Calculated properties

Within r2SCAN-D4//PBE0-D3(BJ), the gas-phase reaction As(NH2)3 → As(NH2)2 + NH2 (remark: not checked against measurements) is found to have an enthalpy of bond dissociation at 298 K of 277.8 kJ mol⁻¹.
One He atom in glassy Ta2O5 (at one cell's lowest site, centred 3.16 Å from the nearest atom of the undisturbed glass, closest contact He to O 3.16 Å) was studied in PBE0-D3(BJ) on r2SCAN+rVV10 geometries (remark: not checked against measurements; a learned potential made the glass), where its dissolution energy (referenced to the free gas, negative if favorable) equals -0.07 eV.
the reaction TaCl2* + H* → TaCl* + HCl* on Al-terminated Al3Ta(110) was studied in harmonic transition-state theory on optB88-vdW//rev-vdW-DF2 (remark: the same calculation in rev-vdW-DF2 missed its lab check on barriers; only an estimate, as no saddle converged), where its log10 of the forward reaction rate per site in s⁻¹ at unit coverages and 200 °C equals -7.7, its log10 of the forward reaction rate per site in s⁻¹ at unit coverages and 300 °C equals -3.9, its log10 of the forward reaction rate per site in s⁻¹ at unit coverages and 400 °C equals -1.2 and its log10(k_rev/s⁻¹) at 300 °C, per site at unit coverages equals 10.4.
An O atom (bonded to 3 In and 1 Zn; 3.56 Å from the defect) at interstitial H (charge -1; as a hydroxyl; nearest metals In at 2.6 Å, In at 2.7 Å, In at 2.7 Å, Zn at 2.8 Å and Ga at 2.9 Å) in amorphous indium gallium zinc oxide with an atomic ratio of In:Ga:Zn = 5:1:6 was studied in r2SCAN (remark: not checked against measurements; a learned potential made the glass; metals trap two of the electrons, and in HSE06 such forms are almost never as stable as charge +1; includes a lasting rearrangement of the glass; without the cell's charged background, about 0.2 eV higher per unit of positive charge; with the core hole its sign may differ), where its initial-state O 1s core-level shift (CLS) from the mean O binding energy in the defect-free film equals -0.01 eV and its ΔEB(O 1s, initial state) with respect to the same site in the defect-free cell equals 0.03 eV.